Calculated properties

C dangling bond (backed by three C, a C on a Si site of the top layer) with As in place of the C near the interface of SiO2 on the polar faces of 4H-SiC (model 4), 1.1 Å inside 4H-SiC from interface 1, SiO<sub>2</sub>/4H-SiC on the (0001) Si face
functional: HSE06 hybrid DFT
remark: one site in one model; shallow levels aren't counted
stable charge state at the VBM of 4H-SiC: 1 e
stable charge q for a Fermi energy at the 4H-SiC conduction-band edge: 0.00 e

vacant C site near the interface of Al<sub>2</sub>O<sub>3</sub> on 4H-SiC(0001), 5.9 Å into 4H-SiC from interface 2 (C face, (000-1), 4H-SiC/Al<sub>2</sub>O<sub>3</sub>), site bonded to 4 Si
functional: TASK
remark: one site in one model; shallow levels aren't counted
stable charge state at the VBM of 4H-SiC: 2 e
stable charge q for a Fermi energy at the 4H-SiC conduction-band edge: -2 e